{"formula": "RuO2 (ruthenium dioxide)", "sg": "P4_2/mnm", "xc": "r²SCAN", "density of states within about 0.2 eV of the Fermi level [states/eV per atom]": 0.487}
{"formula": "Cu4Na2S3", "sg": "C2/m", "case": "+2.4% biaxial strain in (010), no Poisson relaxation", "xc": "HSE", "computed band gap [eV]": 0.71}
{"formula": "AsOTa", "sg": "P2_1/c", "xc": "GGA-PBE", "formation energy [eV per atom]": -1.24}
{"formula": "epsilon-zirconium dihydride", "sg": "I4/mmm", "xc": "GGA-PBE", "density of states within about 0.2 eV of the Fermi level [states/eV per atom]": 0.215, "mean Fermi velocity [10⁵ m/s]": 4.182, "Drude plasma energy (mean over directions) [eV]": 3.626, "Drude plasma energy (in the basal plane) [eV]": 3.569, "Drude plasma energy (along c) [eV]": 3.736, "resistivity times mean free path, ρλ (mean over directions) [10⁻¹⁶ Ω m²]": 19.52}